DFT results

- bare C54-TiSi2(001), reaction HfCp2Me2 → Hf(C5H5)Me2* + C5H5* (HfCp2Me2 = bis(cyclopentadienyl)dimethylhafnium), 1.57 nm² cell, gas at 10 Pa: transition-state theory on r2SCAN+rVV10 (remark: this method missed its lab check on sticking probabilities; a lower, reacted state exists; other bonds change too; the product can fall back, so it assumes a further step that takes 1 s; the saddle may be that of another motion; the slab has a lower form) base-10 logarithm of the per-site net rate in s⁻¹ at 150 °C, assuming no competing reactions 4.1, base-10 logarithm of the per-site net rate in s⁻¹ at 250 °C, assuming no competing reactions 4.1, base-10 logarithm of the per-site net rate in s⁻¹ at 350 °C, assuming no competing reactions 3.8, base-10 logarithm of the per-site net rate in s⁻¹ at 450 °C, assuming no competing reactions 1.4
- low-density amorphous SiO2, one Cl2 molecule, diffusion bottleneck of a single cell, in an Si9O9 ring, centered 2.82 Å from the closest atom of the guest-free glass, closest contact d(Cl–O) = 2.96 Å: rev-vdW-DF2 on r2SCAN+rVV10 geometries (remark: not checked against measurements; the glass is a bond-switching model) permeation barrier (highest point on the lowest-barrier path through the glass, relative to the free gas) -0.02 eV, E_TS − E_min for diffusion (TS: highest point of the easiest path through the glass, min: lowest-energy site) 0.44 eV
- Ge(100)-(2×1), with one H on each dimer atom, surface Ge atom (bonded to 3 Ge, and to N of the adsorbate; level with the adsorbate-free surface's top heavy atom) beside the adsorbed product of the step Ge-H* + SiMe3(NMe2) → Ge-NMe2* + SiHMe3, coverage 0.78 per nm²: HSE06 ΔSCF on r2SCAN+rVV10 geometries (remark: a 3p hole stands in for the 3d one; the product may have lower forms) E_B(Ge 3d5/2) (adsorbate-free surface E_vac = 0, calibrated to one experimental line) 33.98 eV, Ge 3d5/2 CLS relative to the substrate component 0.28 eV
- Na2Si2O5 in non-crystalline form, reaction Si-O + H2O → Si-OH + H-O of one molecule with one Si-O bond, for one 1.57 Å Si–O bond chosen for a low-energy transition state, attacked Si bonded to 4 O, leaving O bonded to 1 Si and 3 Na at 92°, 100° and 147° to that bond: PBE0-D3(BJ) on r2SCAN+rVV10 geometries (remark: not checked against measurements; a learned potential made the glass; other bonds change too; the search is unsure in glasses with a metal) insertion energy of the intact molecule from the gas phase to a site beside the bond in the empty glass -0.64 eV
- OH-terminated m-HfO2(-111) (terminal OH: 2.3 nm⁻², bridging OH: 2.3 nm⁻²), surface O atom (bonded to 3 Hf, and to Hf of the adsorbate; 1.5 Å below the adsorbate-free surface's top heavy atom) beside the adsorbed product of the step O-HfCl3* + H2O → O-HfCl2(OH)* + HCl (earlier: HfCl4 binds at O-H and loses Cl as HCl), coverage 0.76 × 10¹⁴ cm⁻²: HSE06 ΔSCF on r2SCAN+rVV10 geometries (remark: its lab check passed, but had no case like this; the product may have lower forms) E_B(O 1s) (adsorbate-free surface E_vac = 0, calibrated to one experimental line) 535.14 eV, O 1s CLS relative to the substrate component -0.05 eV
- zinc-blende GaP, Cu at an interstitial site, defects of charge +1, ignoring scattering from mobile carriers: r2SCAN + T-matrix and Boltzmann transport (remark: this method missed its lab check on dopants that give free carriers; the defect's scattering is probably a little low; may not be converged in the phonon mesh) 300 K lattice thermal conductivity at a defect density of 1E17 cm-3 102 W/(m K), 300 K lattice thermal conductivity at a defect density of 1E18 cm-3 90.9 W/(m K), κ_L at room temperature with 1 × 10¹⁹ defects/cm³ 66.5 W/(m K), lattice thermal conductivity (LTC) with 1 × 10^20 defects/cm^3 at room temperature 35.6 W/(m K), κ_L at room temperature with 1 × 10²¹ defects/cm³ 16.6 W/(m K)
- second intermediate in the aqueous cleavage of the Si-Si bond of SiF2-Si on an edge of a ten-atom cage cut from silicon and capped with H, as on a (100) face (a cluster model of silicon) by OH⁻, 3 further explicit waters, etchant at 1 mol/L, associative path; at this point: with the bond broken and a new group on the center: ωB97M-V/SMD//B3LYP-D4 net atomic charge of the silicon centre from intrinsic atomic orbitals 1.63 e, partial charge on the leaving silicon from intrinsic atomic orbital analysis -0.37 e, Wiberg index of the Si–O bond just formed 0.81
- anatase TiO2 [I41/amd], Ca on Ti's site: DD-RSH-CAM Ca–O nearest-neighbour bond length for charge -2 2.15 angstrom, distance of the Ca atom from the lattice site, charge -2 0.00 angstrom